Simulation summary

1. AlCuNiSc (P-3m1): r2SCAN+rVV10 volume 14.7 Å³/atom
2. CsInTe (Cmcm): r²SCAN density of states within about 0.2 eV of the Fermi level 0.082 states/eV per atom
3. CdCu3MgSn (P63mc): MS0 density of states within about 0.4 eV of the Fermi level 0.219 states/eV per atom
4. AlSn (P-6m2), with the lattice vectors of InSn: HSE density of states within about 0.2 eV of the Fermi level 0.374 states/eV per atom
5. N (Immm), at 1.5 GPa: HSE06+D3 (remark: doubtful: two programs disagree under rev-vdW-DF2) volume 17.4 Å³/atom
6. Cu3RuTi2 (Cmmm): GGA-PBEsol density of states within about 0.2 eV of the Fermi level 0.895 states/eV per atom, shear modulus (Hill average) 58.55 GPa, Young's modulus (Hill average) 157.5 GPa, Poisson's ratio (Hill average) 0.345, longitudinal speed of sound in a polycrystal 5.505 km/s, transverse speed of sound in a polycrystal 2.678 km/s
7. AsCaMgPSr (Cmc21): PBEsol+D3(BJ) hole mass (harmonic mean over directions) 0.528 m_e
8. ordered In0.5Ga0.5S0.25Se0.75 (Pm), (001) in-plane biaxial strain of -1.2%: r2SCAN+D3(BJ) volume 25.7 Å³/atom